ordered NiGe0.625Si0.375 (space group Pm), Bi atom occupying a Ge lattice site (site 5 of 5), substitution level 1/10 by r2SCAN meta-GGA => density of states within about 0.4 eV of the Fermi level 0.328 states/eV per atom
barium strontium titanium oxide Ba2SrTi3O9 (space group P4mm), Zr atom occupying a Ti lattice site (site 2 of 3), substitution level 1/6 by GGA-PBE => lattice constant a 4.056 Å, lattice constant c 12.18 Å, mean distance from the doped site to its 5 nearest neighbours 2.092 Å, change in volume per atom 2.398 %
hafnium oxide HfO2 (space group P42/nmc), (100)-oriented surface, 16.2 Å thick layer by PW91 => electron affinity 2.2 eV; vs observed: HfO2 (phase not stated): electron affinity 2.7 eV
gallium tantalum oxide GaTaO4 (space group Pmc21) by HSE06@PBE => theoretical smallest direct gap 4.732 eV
(11-20) wurtzite CdTe surface, 13.8 Å thick layer by SCAN => ionization energy 5.6 eV; vs observed: CdTe (F-43m): ionisation energy 5.8 eV
Fe3Si (space group Fm-3m), (110) surface, 3.9 Å film by PET-OMat-S (machine-learned potential) => surface energy 2.2 J/m²
Ru3NiPt2Al6 (space group Cmmm), (010) surface, 6.4 Å film by r2SCAN meta-GGA => work function 4.8 eV
(110) chalcopyrite BeSiAs2 surface, 11.3 Å thick layer by GGA-PBEsol => ionization energy 5.2 eV
(11-20) ordered In0.6Ga0.4P0.6As0.4 surface (space group R3m), 4.1 Å thick layer by PBE+D3 => electron affinity 3.7 eV
ordered Ba0.75Sr0.25S (space group Pm-3m) by GGA-PBE => mean electronic relative permittivity 4.781, long-wavelength refractive index (mean over directions) 2.187, birefringence (extraordinary less ordinary index) 0.000
ruthenium nickel silicide RuNiSi4 (space group C2/m), (100)-oriented surface, 12.5 Å thick layer by DFT-LDA (remark: doubtful: it includes the strain energy of another functional's geometry) => surface energy 1.6 J/m²
ordered ZnS0.6Se0.2Te0.2 (space group Imm2) by HSE06 hybrid DFT => theoretical band gap 2.2 eV
ordered W0.5Mo0.5S0.5Se1.5 (space group Pmn21), neutral Mo-on-S antisite defect, 24-atom supercell by rVV10 => mean outward shift of the defect site's first shell of neighbours -0.045 Å, largest shift of a host atom 0.075 Å
K5Ba2Sb3 (space group I4/mmm), (100) surface, 11.6 Å film by r2SCAN+D3(BJ)-ATM (remark: doubtful: it includes the strain energy of another functional's geometry) => surface energy 0.4 J/m²
TaRu2Al (space group P4/mmm), (110) surface, 6.5 Å film by r2SCAN meta-GGA => density of states within about 0.2 eV of the Fermi level 0.664 states/eV per atom
titanium nitride Ti2N (space group R-3m) by PET-MAD-S 1.6 (machine-learned potential) => lowest optical phonon at the zone centre (negative if imaginary) 234.5 cm⁻¹
cadmium cobalt oxide CdCoO2 (space group R-3m), (10-10)-oriented surface, 5.3 Å thick layer by GGA-PBEsol => magnetic moment 0.6 μB per atom
hafnium tantalum niobium carbide HfTaNbC3 (space group Imm2), neutral Nb-on-Hf antisite defect, 30-atom cell, chemical potentials of the pure elements by PET-OMat-S (machine-learned potential) => formation energy 1.1 eV
Ag3AsO4 (space group P-43n) by PW91 (remark: doubtful) => density of states within about 0.4 eV of the Fermi level 0.079 states/eV per atom
niobium tungsten silicide NbWSi4 (space group C2/m), (100)-oriented surface, 8.0 Å thick layer by GGA-PBE => work function 4.4 eV
SnCu intermetallic, slab model of the (10-10) surface, thickness ~7 Å, Ta replacing the outermost Sn atoms by r2SCAN meta-GGA => work function 4.7 eV
TiSi (space group Cmmm), (100) surface, 16.3 Å film by GGA-PBE (remark: doubtful) => density of states within about 0.2 eV of the Fermi level 0.581 states/eV per atom
ordered GeSe0.75S0.25, As atom occupying a S lattice site in a sheet, substitution level 1/4 by GGA-PBE => lattice constant a 7.819 Å, lattice constant b 8.487 Å, height between the outermost atoms 2.863 Å, mean distance from the doped site to its 3 nearest neighbours 2.569 Å, change in area per atom -1.207 %
ZrO2 (space group Pca21), (100) surface, 10.6 Å film by DFT-LDA (remark: doubtful) => theoretical band gap 3.4 eV; vs observed: bulk ZrO2 (phase not stated): band gap 5.8 eV (indirect)
(11-20) ordered Sn0.75Ge0.25 surface (space group P3m1), 9.1-Å-thick slab passivated with hydrogen by GGA-PBE => ionization energy 4.7 eV
Li2O (space group Fm-3m), neutral O vacancy, 48-atom cell, Li-rich by GGA-PBE => formation energy 1.1 eV
V6Bi3Sb (space group R3m) by rev-vdW-DF2 => density of states within about 0.4 eV of the Fermi level 0.930 states/eV per atom
(11-20) SnPbSeTe surface (space group R3m), 6.6 Å thick layer by HSE06@PBE => ionization energy 4.6 eV
lanthanum lutetium oxide LaLuO3 (space group P3m1) by revPBE => hole mass (harmonic mean over directions) 1.138 m_e
(110) chalcopyrite SnBeAs2 surface, 15.8 Å thick layer by r2SCAN+rVV10 => electron affinity 4.6 eV
chromium boride Cr3B4 (space group Immm), (100)-oriented surface, 5.8 Å thick layer by MACE-MPA-0 (machine-learned potential) => surface energy 3.4 J/m²
NiAs-type ZrTe (space group P63/mmc), Br substituting for Te, 1 in 18 by PET-OMat-S (machine-learned potential) => substitution energy 0.7 eV